Crystal & Space group & Theory & Result \\
\hline
CeAgRbBr$_6$ & P-31c, No. 163 & r2SCAN+rVV10 & VB1–VB2 splitting 0.00 eV \\
benavidesite (MnPb$_4$Sb$_6$S$_{14}$) & - & r2SCAN & effective mass of electrons at an angle of 2° to the crystallographic a axis 0.25 m_0; m$_e$* (2° from c*) 1.9 m_0; m$_e$*[010] 2.5 m_0 \\
Mg$_4$Y$_3$S$_8$ & C2/m, No. 12 & r2SCAN & Im ε$_{inter}$ at ħω = 0.5 eV 0.19; Im ε$_{inter}$ at ħω = 0.75 eV 0.58; Im ε$_{inter}$ at ħω = 1 eV 0.14; Im ε$_{inter}$ at ħω = 1.25 eV 0.21; Im ε$_{inter}$ at ħω = 1.5 eV 0.38; Im ε$_{inter}$ at ħω = 2 eV 0.16 \\
C$_5$H$_6$N$_4$O$_3$ & P2$_1$/c, No. 14 & r2SCAN+rVV10 & calculated lowest direct bandgap 1.67 eV \\